AuCu4Er (F-43m) was studied in DFT-r2SCAN, where its absorption of a small sphere in water (400 to 700 nm) equals 17 μm²/μm³ and its absorption of a small sphere in water (700 to 1350 nm) equals 8.9 μm²/μm³.

Ca2CuGaIr (Imm2) was studied in DFT-r2SCAN, where its absorption of a small sphere in water (400 to 700 nm) equals 21 μm²/μm³ and its absorption of a small sphere in water (700 to 1350 nm) equals 7.8 μm²/μm³.

CoHfLa (P4/nmm) was studied in DFT-r2SCAN, where its absorption of a small sphere in water (400 to 700 nm) equals 12 μm²/μm³ and its absorption of a small sphere in water (700 to 1350 nm) equals 5.3 μm²/μm³.

As3K3Sn (Cm) was studied in r²SCAN+rVV10, where its absorption of a small sphere in water (400 to 700 nm) equals 6.9 μm²/μm³ and its absorption of a small sphere in water (700 to 1350 nm) equals 1.6 μm²/μm³.

PtTa (P4/mmm) was studied in DFT-r2SCAN, where its absorption of a small sphere in water (400 to 700 nm) equals 13 μm²/μm³ and its absorption of a small sphere in water (700 to 1350 nm) equals 4.8 μm²/μm³.

TiIr6Al5 (Immm) was studied in DFT-r2SCAN, where its absorption of a small sphere in water (400 to 700 nm) equals 11 μm²/μm³ and its absorption of a small sphere in water (700 to 1350 nm) equals 4.9 μm²/μm³.

Within DFT-r2SCAN, AgMg2Y2 (I4/mmm) is found to have an absorption of a small sphere in water (400 to 700 nm) of 28 μm²/μm³ and an absorption of a small sphere in water (700 to 1350 nm) of 5.7 μm²/μm³.

Cu5Ga2Y (Immm) was studied in DFT-r2SCAN, where its absorption of a small sphere in water (400 to 700 nm) equals 28 μm²/μm³ and its absorption of a small sphere in water (700 to 1350 nm) equals 2.7 μm²/μm³.

C4Nb2Ti3 (C2/m) was studied in DFT-r2SCAN, where its absorption of a small sphere in water (400 to 700 nm) equals 12 μm²/μm³ and its absorption of a small sphere in water (700 to 1350 nm) equals 5.1 μm²/μm³.

Within DFT-r2SCAN, Ca3Tl5 (Cmcm) is found to have an absorption of a small sphere in water (400 to 700 nm) of 21 μm²/μm³ and an absorption of a small sphere in water (700 to 1350 nm) of 2.9 μm²/μm³.

CS4Y5 (I4/mmm) was studied in DFT-r2SCAN, where its absorption of a small sphere in water (400 to 700 nm) equals 29 μm²/μm³ and its absorption of a small sphere in water (700 to 1350 nm) equals 18 μm²/μm³.

Within DFT-r2SCAN, BiPd3Te (P2/m) is found to have an absorption of a small sphere in water (400 to 700 nm) of 23 μm²/μm³ and an absorption of a small sphere in water (700 to 1350 nm) of 6.4 μm²/μm³.